Ni2AuIn2 (space group P3m1) by DFT-r2SCAN -> atomic volume 16.8 Å³/atom
Sc$_3$SiCP$_2$N (space group Pm, No. 6) by MACE-MPA-0 (machine-learned potential) -> atomic volume 15.7 Å³/atom